According to PBE0-D3(BJ) on a saddle from the learned potential OrbMol-v2, the addition channel of the gas-phase MoO2Cl2 + CH4 reaction leading to Mo(CH3O)(OH)Cl2 (remark: not checked against measurements; DFT didn't confirm this saddle) has an electronic energy of the singlet transition state relative to the separated reactants of 308.7 kJ/mol.